Simulation summary

Ca2PbFeCl8 (P2/m) | r²SCAN+U+rVV10 | hole effective mass along [001]: 11 m0
CsNiC₂N₂Cl (I4/mmm) | DFT (r2SCAN) | hole effective mass in the ab plane: 12 m0 | hole effective mass along [001]: 0.85 m0
EuCa₂SbO₆ (Pc) | DFT (r2SCAN) | m_h* (∥ b): 8.3 m0 | hole effective mass m_h* at 13° from [100]: 12 m0 | hole mass 13° off the ab-plane normal: 20 m0
GaLaSrS₄ (P2₁/m) | r²SCAN+rVV10 | m_h* (∥ b): 0.26 m0 | hole effective mass m_h* at 6° from [100]: 2.5 m0 | hole mass 6° off the ab-plane normal: 5.5 m0